Simulation summary

We ran r²SCAN+rVV10 on CaLa2SnN in P4/mmm and found that its mean Bader effective charge Q<sub>B</sub> of Ca is 1.33 e, its mean Bader effective charge Q<sub>B</sub> of La is 1.36 e, its mean Bader effective charge Q<sub>B</sub> of Sn is -2.14 e and its mean Bader effective charge Q<sub>B</sub> of N is -1.90 e.

We ran r²SCAN+rVV10 shifted to the HSE06 gap on HgZrI<sub>2</sub> in R3m, #160 and found that its RI at 589 nm (polarization ⊥ c) is 3.96 and its refractive index n in the crystallographic c direction at λ = 589 nm is 2.58.

We ran r2SCAN on Ni<sub>2</sub>N in P4/mmm, #123 and found that its shear modulus of elasticity is 85.0 GPa, its tensile modulus is 229 GPa, its ν is 0.35, its ρ<sub>calc</sub> is 7.79 g/cm^3, its bulk modulus (K) is 242 GPa and its universal elastic anisotropy (A<sub>U</sub>) is 1.3.

When Ba<sub>3</sub>Al<sub>2</sub>MoO<sub>8</sub> in P-3m1, #164 is calculated with r²SCAN+U, the separation of the two highest valence bands in the VBM spin channel is 0.11 eV.